B-Nb2O5 (space group C2/c), Ga on Nb's site
functional: DD-RSH-CAM
off-center displacement of Ga (charge state 0): 0.31 angstrom

corundum (Al2O3), C replacing O paired with Hf replacing Al (CO–HfAl), energetically preferred configuration in each charge state
functional: r2SCAN
remark: not checked against measurements
relaxation volume in charge state -1 with the Fermi level at the valence band maximum: 17.2 Å3
defect relaxation volume in charge state -1 at EF = E_CBM: 9.3 Å3
biaxial strain coefficient of the formation energy ((001) plane, tensile strain positive) in charge state -1, Fermi energy at the valence-band maximum: -559 meV/%
lowest slope of formation energy vs. tensile strain among defect orientations, uniaxial stress along [100], charge -1, Fermi level at the valence band maximum: -200 meV/%
upper limit over orientations of the formation energy vs. tensile strain slope, uniaxial stress along [100], charge -1, Fermi energy at the valence band edge: -193 meV/%

a-InGaZnO (In:Ga:Zn = 3:2:1), O atom (bonded to 1 In, 1 Ga and 1 Zn; 3.19 Å from the defect) at an O vacancy holding one H (charge -1; as H on metal; the missing O was bonded to 2 In and 2 Ga; nearest metals Ga at 1.6 Å, Ga at 1.7 Å, In at 2.5 Å, In at 2.9 Å and In at 3.5 Å)
functional: LAK on r2SCAN geometries
remark: such values missed their lab check; a learned potential made the glass; metals trap two of the electrons, and in HSE06 such forms are almost never as stable as charge +1; includes a lasting rearrangement of the glass
C_Q(¹⁷O): 4.47 MHz

cubic BN, B antisite on the N site (BN), charge -1, spin 1/2, about C3v symmetry, nucleus: N with 4 B at 1.56 Å, 5.04 Å from the atom with the most spin, mean of 3 alike
functional: r2SCAN on HSE06 geometries
CQ(¹⁴N): -0.11 MHz
local spin population from Voronoi analysis: 0.004 electrons

reaction Ru(acac)3(g) + 23/2 O3(g) → Ru(s) + 15 CO2(g) + 21/2 H2O(g), acac: acetylacetonate
functional: r2SCAN+rVV10//rev-vdW-DF2
remark: this method missed its lab check, putting depositions too far uphill
reaction energy (electronic): -90.51 eV
free energy of reaction, ΔGr, at 200 °C and a partial pressure of 1 bar for each gas: -98.89 eV
free energy of reaction, ΔGr, at 300 °C and a partial pressure of 1 bar for each gas: -100.70 eV
free energy of reaction, ΔGr, at 400 °C and a partial pressure of 1 bar for each gas: -102.48 eV

gaseous B(SH)3, name: tris(sulfanyl)borane
functional: binary-encounter-Bethe (BEB) theory on G0W0 levels//ωB97X-D3(BJ)
remark: not checked against measurements
electron energy at the ionization cross section maximum: 62 eV

uncovered (010) surface of beta-phase Ga2O3, etch step PF3(g) → F (on 2 Ga) + PF2 (on 1 Ga and 1 O), with the surface's Ga-O parted (PF3 breaking its P-F bond), 1.37 nm² surface cell
functional: r2SCAN+rVV10
remark: the saddle covers only a later part of the step; the surface is metastable, as it has a lower form
ZPE(TS) − ZPE(separated reactants): 0.06 eV

cation–anion codoped Pca2₁ ZrO2 (V on 6.25% of cation sites, N on 3.12% of anion sites), unstressed, one Zr30V2O62N2 SQS, +P to −P along the lowest unconstrained path located, 32 f.u. switched
functional: HSE06 on r2SCAN+rVV10 geometries
remark: not checked against measurements
polarization switching barrier: 20.0 meV per formula unit

monoclinic HfO2(001) bearing 7.6 bridging OH per nm² (hydroxylated), reaction O-TaCl4* + H2O → O-TaCl3(OH)* + HCl (co-reactant's ligand exchange; following O-H* + TaCl5 → O-TaCl4* + HCl; the grafted Ta is bonded to two O of the surface), 1.06 nm² supercell
functional: transition-state theory on rev-vdW-DF2//r2SCAN+rVV10
remark: r2SCAN+rVV10 missed its lab check on barriers; a higher saddle may lie on the way; the barrier may be largely the molecule's release from another site; the products lie above the transition state
base-10 logarithm of the forward reaction rate (s⁻¹ per vacant site) for the gaseous reactant at 1 Torr and 300 °C: 2.7
base-10 logarithm of the forward reaction rate (s⁻¹ per vacant site) for the gaseous reactant at 1 Torr and 400 °C: 2.9
decadic logarithm of the unimolecular rate constant (s⁻¹) for reaction of the adsorbed complex at 100 °C: -0.8
decadic logarithm of the unimolecular rate constant (s⁻¹) for reaction of the adsorbed complex at 200 °C: 2.4
decadic logarithm of the unimolecular rate constant (s⁻¹) for reaction of the adsorbed complex at 300 °C: 4.5
decadic logarithm of the unimolecular rate constant (s⁻¹) for reaction of the adsorbed complex at 400 °C: 6.0

amorphous InGaZnO4 slab bearing 6.9 OH per square nanometer of surface, band of the O-H stretch of OH bonded to Ga (one mode per cell) at the reacting site after the step O-H* + SiMe3(NMe2) → O-SiMe3* + HNMe2, cell area 1.2 nm²
functional: PBEsol
remark: one small patch, and a learned potential made the glass; the product may have lower forms
avg. bond length (stretching bonds): 0.972 angstrom

the reaction H2* + Cl* → HCl* + H* on Ru/Si-terminated CsCl-type RuSi(110) precovered with 8.2 Cl per nm², 0.97 nm² cell
functional: RPBE//rev-vdW-DF2
remark: not checked against measurements; the layer rearranges into a higher form than its reference, and a lower one may exist; the surface itself rearranges; the layer rearranges into a lower form than its reference; the layer has a lower arrangement that the search missed; the search may have missed a lower arrangement of the layer
reaction energy with each species adsorbed separately: -0.54 eV

the reaction AlHCl2* → AlHCl* + Cl* on Al/Ru-terminated RuAl(110)
functional: harmonic transition-state theory on RPBE//rev-vdW-DF2
decadic logarithm of the forward rate coefficient in s⁻¹ at 200 °C: 10.8
decadic logarithm of the forward rate coefficient in s⁻¹ at 300 °C: 11.2
decadic logarithm of the forward rate coefficient in s⁻¹ at 400 °C: 11.4
log10 of the backward rate constant in site⁻¹ s⁻¹ at 300 °C and unit coverages: 10.4
log10 γ at 300 °C, γ = reaction probability per gas-surface collision: 0.0

hexagonal GaN, F replacing N paired with Mn replacing Ga (FN–MnGa), total magnetic moment 4 μB for q = +2 and 5 μB for q = +1
functional: DD-r2SCAN
ΔQ (+2/+1): 1.69 amu^½ Å
ΔR_max between charge states +2 and +1: 0.17 angstrom

the reaction SiH3N(CH3)2* → N(CH3)2* + SiH3* on Si-terminated tetragonal MoSi2(112) precovered with 8.1 Cl per nm², 1.24 nm² cell
functional: optB88-vdW//rev-vdW-DF2
remark: the same calculation in rev-vdW-DF2 missed its lab check on clean surfaces' barriers; the surface itself rearranges; the layer has a lower arrangement that the search missed; the layer rearranges into a higher form than its reference, and a lower one may exist; may include a further rebuilding of the surface
activation energy (Ea) relative to the adsorbed reactant state: 3.38 eV

Si(100)-(2×1) with one Si–OH and one Si–H on every dimer (same-side OH ordering along the row), reaction O-H* + O-SiH(NMe2)2* → (O)2SiH(NMe2)* + HNMe2 (later ligand exchange; following O-H* + SiH(NMe2)3 → O-SiH(NMe2)2* + HNMe2; the grafted Si is bonded to one O of the surface), 1.18 nm² supercell
functional: r2SCAN+rVV10
change in outward dipole moment per cell from the initial surface to the transition state: 0.54 e Å
Hirshfeld charge on the reacting O atom in the transition state: -0.39 e
Hirshfeld charge on the reacting H atom in the transition state: 0.11 e
Hirshfeld charge on the reacting Si atom in the transition state: 0.46 e
Hirshfeld charge on the reacting N atom in the transition state: -0.05 e

the reaction acac* + H2O* → Hacac* + OH* on Cu(111), Hacac: acetylacetone (enol), acac: acetylacetonate
functional: rev-vdW-DF2
transition-state O–H bond length for the bond being broken: 1.24 angstrom
dTS(O-H), forming bond: 1.18 angstrom
magnitude of the TS imaginary frequency with the slab atoms held fixed: 336 1/cm
net atomic Bader charges summed over the adsorbate in the transition state: -0.70 e
zero-point energy contribution to the forward activation barrier: -0.08 eV